First-principles data

| Crystal | Symmetry | Method | Formation energy from the elements [eV/atom] | experiment |
|---|---|---|---|---|
| SnIrHo | P6̄2m | r2SCAN meta-GGA | -0.9 | - |
| MnVSb₂ | P3̄m1 | r2SCAN meta-GGA | -0.2 | - |
| W₂RbO₆ | R3m | r2SCAN meta-GGA | -2.3 | - |
| NbBi₇Ag₈F₃₂ | I4/mmm | r2SCAN0 | -2.2 | - |
| Y2O2Se | P-3m1 | r2SCAN+rVV10 | -3.5 | - |
| DySbTe2Se | R3m | r2SCAN+rVV10 | -1.0 | - |
| Sn₂AuPd₂ | P3m1 | DFT-LDA | -0.4 | - |
| delta-Al₃Ni₂ | P3̄m1 | r2SCAN meta-GGA | -0.6 | formation enthalpy = -282.4 kJ/mol (hexagonal, 298 K) |